Simulation summary

## β-Ga2O3, Hg on the Ga site, charge -1, on the Ga site with 6 O at 1.94 to 2.07 Å, atom: Ga with 6 O at 1.90 to 2.06 Å, 3.1 Å from the defect
r2SCAN ΔSCF results
remark: such values missed their lab check, which had only other elements
core-level Ga 2p binding-energy shift (relative to the same site in the perfect crystal): -0.52 eV
core-level Ga 2p binding-energy shift (relative to the mean over Ga's sites in the perfect crystal): -0.56 eV
initial-state part of the Ga 2p shift (relative to the same site in the perfect crystal): -0.50 eV
final-state (screening) part of the Ga 2p shift (relative to the same site in the perfect crystal): -0.02 eV

## amorphous Ga-Zn-O with Ga:Zn = 2:1, Ga atom (with a share of the trapped electrons; neighbours O at 1.86, 1.95 and 2.01 Å; nearest metal Zn at 2.42 Å; 1.7 Å from the defect) at an O vacancy with one H 2.3 Å away (charge -1; as H on metal; the missing O was bonded to 2 Ga and 1 Zn; the metals nearest to the vacant site are Zn at 1.2 Å, Ga at 1.7 Å, Ga at 2.5 Å, Ga at 3.0 Å and Ga at 3.1 Å)
r2SCAN ΔSCF results
remark: not checked against measurements; a learned potential made the glass; metals trap two of the electrons; without the cell's charged background, about 0.2 eV higher per unit of positive charge
core-level Ga 2p binding-energy shift (relative to its element's mean in the defect-free film): -0.62 eV

## amorphous In-Ga-O with In:Ga = 1:5, Ga atom (neighbours O at 1.84, 1.90 and 1.90 Å; H at 1.53 Å; nearest metal Ga at 3.00 Å; 1.53 Å from the defect) at interstitial H (charge -1; as H on metal; nearest metals Ga at 1.5 Å, Ga at 2.7 Å, Ga at 2.9 Å, In at 3.2 Å and Ga at 3.3 Å)
r2SCAN ΔSCF results
remark: not checked against measurements; a learned potential made the glass; usually not the lowest form at this charge; includes a lasting rearrangement of the glass; without the cell's charged background, about 0.2 eV higher per unit of positive charge
core-level Ga 2p binding-energy shift (relative to its element's mean in the defect-free film): 0.12 eV

## amorphous In-Ga-O with In:Ga = 1:2, Ga atom (neighbours O at 1.81, 1.88 and 1.94 Å; H at 1.53 Å; nearest metal Ga at 3.04 Å; 1.53 Å from the defect) at an O vacancy holding two H (charge 0; as two H on metals; the missing O was bonded to 2 Ga; nearest metals Ga at 1.7 Å, Ga at 1.9 Å, Ga at 2.6 Å, In at 3.4 Å and In at 3.5 Å)
LAK ΔSCF on r2SCAN geometries results
remark: not checked against measurements; a learned potential made the glass; includes a lasting rearrangement of the glass
core-level Ga 2p binding-energy shift (relative to its element's mean in the defect-free film): 0.04 eV

## Si3N4 on polar Al0.25Ga0.75N surfaces, Ga atom (bonded to 3 N at 1.96 to 1.98 Å; 1.9 Å from the defect's centre; 5.8 Å into the Al0.25Ga0.75N from the interface at the metal face (0001) of Al0.25Ga0.75N) at an N vacancy (charge +1; 5.8 Å into the Al0.25Ga0.75N from the interface at the N face (000-1) of Al0.25Ga0.75N) in a stack
HSE06 ΔSCF results
remark: atoms' shifts narrowly missed their lab check; one small model of the interface
core-level Ga 2p binding-energy shift (relative to the mean line inside the Al0.25Ga0.75N without the defect): 0.32 eV

## amorphous Ga-Zn oxide (Ga:Zn = 5:1), Ga atom (neighbours O at 1.83, 1.83, 1.84 and 1.85 Å; nearest metal Ga at 3.03 Å; 2.19 Å from the defect) at an O vacancy (charge +2; the missing O was bonded to 3 Ga; nearest metals Ga at 2.0 Å, Ga at 2.2 Å, Ga at 2.2 Å, Ga at 3.1 Å and Ga at 3.6 Å)
HSE06 ΔSCF on r2SCAN geometries results
remark: not checked against measurements; a learned potential made the glass; without the cell's charged background, about 0.2 eV higher per unit of positive charge
core-level Ga 2p binding-energy shift (relative to its element's mean in the defect-free film): 0.59 eV

## SiO2 film on the GaN(1-100) substrate, Ga atom (bonded to 3 N at 1.99 to 2.02 Å; 0.0 Å from the defect's centre; 0.6 Å into the GaN from the interface) at a Ga dangling bond (backed by three N) (charge 0; spin moment 1 μB; 0.6 Å into the GaN from the interface) in a stack
r2SCAN ΔSCF on HSE06 geometries results
remark: atoms' shifts narrowly missed their lab check; one small model of the interface; the mean of any spin-split line
core-level Ga 2p binding-energy shift (relative to the same atom without the defect): 0.12 eV

## amorphous HfO2 film on amorphous In3GaZn2O8, Ga atom (bonded to 4 O at 1.80 to 1.93 Å; 3.7 Å from the defect's centre; 0.9 Å into the amorphous HfO2 from the interface) at N on O's site with added H (charge +6; 1.2 Å into the amorphous In3GaZn2O8 from the interface) in a stack
r2SCAN ΔSCF on HSE06 geometries results
remark: atoms' shifts narrowly missed their lab check; one small model of the interface; includes a wider rearrangement of the stack; atoms move off their sites; includes this model's interface dipole
core-level Ga 2p binding-energy shift (relative to the mean line inside the amorphous In3GaZn2O8 without the defect): 1.07 eV

## zinc-blende GaAs [F-43m], As on Ga's site next to Sn on Ga's site, charge +1, atom: Ga with 4 As at 2.44 to 2.47 Å, 4.0 Å from the defect
HSE06 ΔSCF on r2SCAN geometries results
remark: such values missed their lab check, which had only other elements; one k-point can split like atoms by about 0.3 eV
core-level Ga 2p binding-energy shift (relative to the perfect crystal): 0.32 eV

## amorphous In-Ga-O with In:Ga = 2:1, nearest metal to an H on metal at an O vacancy holding two H (charge 0)
r2SCAN ΔSCF results
remark: not checked against measurements; a learned potential made the glass; some sites aren't minima in HSE06; some sites include a lasting rearrangement of the glass
core-level Ga 2p binding-energy shift (relative to its element's mean in the defect-free film, mean over 9 sites where that is Ga): -0.07 eV
core-level Ga 2p binding-energy shift (relative to its element's mean in the defect-free film, lowest of 9 sites where that is Ga): -0.38 eV
core-level Ga 2p binding-energy shift (relative to its element's mean in the defect-free film, highest of 9 sites where that is Ga): 0.39 eV
scatter (1σ) of the core-level Ga 2p binding-energy shift (over 9 sites where that is Ga): 0.25 eV
core-level Ga 2p binding-energy shift (relative to its element's mean in the defect-free film, mean over the 5 sites where it's bonded to 3 O and 1 H): 0.01 eV
core-level Ga 2p binding-energy shift (relative to its element's mean in the defect-free film, mean over the 4 sites where it's bonded to 4 O and 1 H): -0.16 eV

## amorphous In-Ga-Zn oxide (In:Ga:Zn = 10:1:1), Ga atom (neighbours O at 1.82, 1.83, 1.84 and 1.90 Å; nearest metal In at 3.28 Å), defect-free, quenched sample 5
LAK ΔSCF on r2SCAN geometries results
remark: not checked against measurements; a learned potential made the glass
core-level Ga 2p binding-energy shift (relative to its element's mean in the defect-free film): -0.35 eV

## amorphous In-Ga-Zn oxide (In:Ga:Zn = 1:3:6), Ga atom (with a share of the trapped electrons; neighbours O at 1.89, 1.90 and 2.04 Å; nearest metal Zn at 2.61 Å; 1.52 Å from the defect) at an O vacancy (charge 0; the missing O was bonded to 2 Ga and 2 Zn; nearest metals Ga at 1.5 Å, Zn at 1.6 Å, Zn at 2.3 Å, Ga at 2.7 Å and Ga at 3.5 Å)
HSE06 ΔSCF on r2SCAN geometries results
remark: not checked against measurements; a learned potential made the glass
core-level Ga 2p binding-energy shift (relative to its element's mean in the defect-free film): -0.15 eV